{"formula": "monoclinic RbCrI3", "sg": "C2/m", "case": "(100) face, slab thickness = 20.4 Å", "xc": "DFT-r2SCAN", "γ_surf [J m-2]": 0.10}
{"formula": "Mg3Ag2Al7", "sg": "R-3m", "case": "Ge substituting for Al (7-fold site), 1 in 28", "xc": "DFT-r2SCAN", "remark": "doubtful", "electronic density of states near the Fermi level (within about 0.4 eV) [states/eV per atom]": 0.313}
{"formula": "trigonal RuCo2Ni", "sg": "P3m1", "case": "neutral ruthenium-on-cobalt antisite (next to 9 Co and 3 Ni), 36-atom supercell", "xc": "DFT-r2SCAN", "average outward relaxation of the first-neighbor shell around the defect [angstrom]": 0.037, "maximum atomic displacement in the host lattice [angstrom]": 0.046}
{"formula": "hexagonal TaNiSi", "sg": "P-62m", "case": "(10-10) face, slab thickness = 10.6 Å", "xc": "HISS", "remark": "doubtful: it includes the strain energy of another functional's geometry", "γ_surf [J m-2]": 3.08}
{"formula": "trigonal PtNi3Al6", "sg": "P3m1", "xc": "MACE-MPA-0 (machine-learned potential)", "remark": "without LO-TO splitting", "ω_max(Γ) [1/cm]": 369}
{"formula": "orthorhombic SrHN", "sg": "Cmcm", "case": "(010) face, slab thickness = 12.6 Å", "xc": "DFT (LDA)", "electron affinity χ [eV]": 1.88}
{"formula": "tetragonal LaFeIrSi2", "sg": "I-4m2", "case": "(100) face, slab thickness = 8.1 Å", "xc": "DFT-HSE06", "magnetic moment per atom [μ_B/atom]": 0.52}
{"formula": "monoclinic Li2PbGeS3Se", "sg": "Cm", "case": "(010) face, slab thickness = 13.8 Å", "xc": "DFT-HSE06", "calculated band-gap energy [eV]": 2.80}
{"formula": "monoclinic In2AlSb3", "sg": "Cm", "case": "magnesium at the indium position, 1 out of 10", "xc": "DFT-r2SCAN", "a-axis lattice constant [angstrom]": 7.834, "b [angstrom]": 13.63, "length of lattice vector c [angstrom]": 4.515, "doped-site bond distance d_avg, averaged over the 4 nearest neighbours [angstrom]": 2.792, "relative change in mean atomic volume [%]": -0.380}
{"formula": "rhombohedral Cs3Ag3AsP", "sg": "R3m", "xc": "DFT-HSE06", "calculated band-gap energy [eV]": 2.12}
{"formula": "orthorhombic La4NiPdN4", "sg": "Cmmm", "xc": "PET-OMat-S (machine-learned potential)", "compression modulus [GPa]": 106}
{"formula": "tetragonal GeSe2", "sg": "I-42d", "case": "scandium at the germanium position, 1 out of 10", "xc": "DFT-r2SCAN", "a-axis lattice constant [angstrom]": 5.897, "length of lattice vector c [angstrom]": 9.754, "doped-site bond distance d_avg, averaged over the 4 nearest neighbours [angstrom]": 2.575, "relative change in mean atomic volume [%]": 0.428}
{"formula": "NaCl-type NaH", "case": "(001) face, slab thickness = 9.6 Å", "xc": "DFT (LDA)", "γ_surf [J m-2]": 0.29}
{"formula": "FeRhNi2", "sg": "I4/mmm", "xc": "PET-OMat-S (machine-learned potential)", "lowest zone-center optical phonon frequency (negative if imaginary) [1/cm]": 172.9}
{"formula": "hexagonal TiTe2", "sg": "P63mc", "case": "freestanding sheet, 1-layer", "xc": "r2SCAN+D3(BJ)", "electronic density of states near the Fermi level (within about 0.2 eV) [states/eV per atom]": 0.420}
{"formula": "tetragonal Rh5GaS8", "sg": "I-4m2", "case": "neutral missing rhodium atom (6-fold site), 28-atom supercell", "xc": "HSE12s", "electronic density of states near the Fermi level (within about 0.4 eV) [states/eV per atom]": 0.192}
{"formula": "Mo5Cr3N8", "sg": "Pmm2", "case": "neutral Cr vacancy (site 2 of 2), 32-atom cell, from the pure elements", "xc": "DFT-r2SCAN", "remark": "doubtful: the cells may be in different spin or electronic states, so their differences needn't come from the stated change", "E_f [eV]": -0.30}
{"formula": "tetragonal NiIn2Te4", "sg": "I-4", "case": "neutral nickel-on-indium antisite (site 1 of 2), 35-atom supercell", "xc": "DFT-r2SCAN", "electronic density of states near the Fermi level (within about 0.4 eV) [states/eV per atom]": 0.744}
{"formula": "tetragonal Sr2Rh2GeSi", "sg": "P4mm", "case": "neutral missing strontium atom (next to 4 Rh and 4 Si), 24-atom supercell", "xc": "optB88-vdW", "electronic density of states near the Fermi level (within about 0.4 eV) [states/eV per atom]": 0.544}
{"formula": "rhombohedral LaNiO3", "sg": "R-3c", "xc": "optB88-vdW", "electronic density of states near the Fermi level (within about 0.4 eV) [states/eV per atom]": 0.400}
{"formula": "V2WB6", "sg": "P6/mmm", "case": "(10-10) surface, 9.0 Å film", "xc": "DFT-r2SCAN", "γ_surf [J m-2]": 2.63}
{"formula": "hexagonal Ti3Rh2In3", "sg": "P-62m", "xc": "DFT-PBEsol", "electronic density of states near the Fermi level (within about 0.4 eV) [states/eV per atom]": 0.688}
{"formula": "tetragonal Sc2AuAg3", "sg": "P4mm", "case": "tungsten at the scandium position (next to 9 Ag and 1 Au), 1 out of 8", "xc": "DFT-HSE06", "substitutional energy [eV]": 4.30}
{"formula": "rhombohedral MoNi2Si3", "sg": "R3m", "xc": "MACE-MPA-0 (machine-learned potential)", "atomic volume [Å3/atom]": 13.9}